Computed values

Ta substituting for C in 4H-SiC (4H structure, tantalum relaxes away from the quasi-cubic carbon site, net charge +1, ignoring scattering by free carriers, mean over all directions) was studied in PBEsol (partly with r2SCAN force constants) + T-matrix and Boltzmann transport (remark: the same calculation in r2SCAN missed its lab check on dopants that give free carriers; the defect's scattering is probably a little low; from a small supercell, whose images affect the defect strongly), where its phonon thermal conductivity at 300 K and a defect density of 1 × 10¹⁷ cm⁻³ equals 417 W/m·K, its phonon thermal conductivity at 300 K and a defect density of 1 × 10¹⁸ cm⁻³ equals 373 W/m·K, its lattice thermal conductivity at 300 K for a defect concentration of 1 × 10¹⁹ cm⁻³ equals 249 W/m·K and its lattice contribution to the thermal conductivity at 300 K with 1 × 10²⁰ defects per cm³ equals 95.2 W/m·K.